Computed values

Calculations on Ag3 Au2 Mg3 in Pmmm, orthorhombic with r2SCAN yield a shortest Mg–Au distance of 2.80 Å, a shortest Mg–Ag distance of 2.82 Å and an Ag–Ag nearest-neighbor distance of 2.84 Å.
Calculations on Pt1 Sc4 Zn3 in P4/mmm, tetragonal with r2SCAN yield an ε′(633 nm) of -1.8 and an Im(ε) at 633 nm of 14.